Computed values

compound & space group & system & functional & remark & result & expt. \\
\hline
BCl & #137 & external pressure of 2 GPa & HSE06+D3 & - & lattice parameter a 7.801 Å; cell length c 5.158 Å; crystallographic density D$_{x}$ 1.958 g/cc; avg. NN distance r$_{NN}$ 1.690 Å; shortest bond length from B to its first coordination sphere 1.672 Å; longest B–X distance (X = first-shell neighbor) 1.707 Å & BCl (P42/nmc) at ambient pressure: a = 8.09, c = 5.45 Å (single crystal, single-crystal X-ray diffraction), density = 1.724 g/cm³ (single crystal, X-ray density, single-crystal X-ray diffraction) \\
Ba$_{2}$MgInZn$_{2}$Ga$_{4}$ & #21 & -1.5% isotropic strain within the (001) plane & CHGNet 0.3.0 (machine-learned potential) & - & E(ε) − E(0) 1.058 meV atom⁻¹; average in-plane stress (σ$_{xx}$ + σ$_{yy}$)/2 (tensile > 0) -0.433 GPa & - \\
BaSn$_{2}$F$_{6}$ & #71 & - & LDA & doubtful: it includes the strain energy of another functional's geometry & formation energy -2.96 eV/atom & - \\
orthorhombic perovskite barium titanium oxide & - & under +1.12% shear between [100] and [001] & HSE06 & - & computed bandgap 3.83 eV & unstrained BaTiO3 (tetragonal, P4mm): band gap = 3.3 eV \\
SrNiSnGe2 & I4mm, #107 & - & PBEsol+DMFT & - & maximum long-time d-shell magnetic moment in the paramagnetic phase 0.040 μB; largest instantaneous d-shell magnetic moment 0.967 μB; quasiparticle mass enhancement factor m*/m$_{b}$ 1.088 & - \\
In$_{2}$Ga$_{2}$AlAs$_{5}$ & #119 & - & PBEsol & - & shear modulus (VRH average) 34.35 GPa; Young's modulus E in the Hill approximation 87.36 GPa; elastic modulus C$_{11}$ 116.3 GPa; elastic modulus C$_{12}$ 26.12 GPa; elastic modulus C$_{13}$ 48.33 GPa & - \\
GaAlBSb$_{3}$ & #44 & - & LDA & doubtful: it includes the strain energy of another functional's geometry & formation energy 0.18 eV/atom & - \\
Li$_{2}$AgCl$_{3}$ & #71 & - & r²SCAN & - & formation energy -1.50 eV/atom & - \\